First-principles data

AlN (P42/mnm), at 6 GPa by r2SCAN → wavenumber of the lowest-lying optical phonon at the Brillouin zone centre (negative if imaginary) 117.2 cm-1, average lattice thermal conductivity at 300 K 271.7 W/(m·K), lattice thermal conductivity perpendicular to the c axis at 300 K 233.4 W/(m·K), c-axis lattice thermal conductivity at 300 K 348.1 W/(m·K), lattice thermal conductivity (κ_xx + κ_yy + κ_zz)/3 at 300 K with one isotope per element 272.0 W/(m·K) [lab value: AlN (phase not stated) at ambient pressure: thermal conductivity = 185 W/(m K) (ceramic, sintered with 5% YF3, yttrium aluminate second phase); AlN (wurtzite, P63mc) at ambient pressure: thermal conductivity = 2.5 W/(cm K) (single crystal, 300 K), thermal conductivity = 2.85 W/(cm K) (300 K, highest measured value)]
monoclinic Hg2Pb4S3Se3 (C2/m) by PBEsol → wavenumber of the lowest-lying optical phonon at the Brillouin zone centre (negative if imaginary) -36.70 cm-1